First-principles data

the reaction SiI2N(C(CH3)(NCH3))(CH3)* → SiIN(C(CH3)(NCH3))(CH3)* + I* on Ni-terminated δ-Ni2Si(100) (axes b < a < c) was studied in r2SCAN+rVV10//rev-vdW-DF2 (remark: the same calculation in rev-vdW-DF2 missed its lab check), where its activation barrier relative to the adsorbed reactant equals 0.09 eV.
Within rev-vdW-DF2, the elementary step SiCl(CH3)2* + * → SiClCH3* + CH3* on Ir(111) (remark: this method missed its lab check) is found to have an activation barrier relative to the adsorbed reactant of 0.50 eV.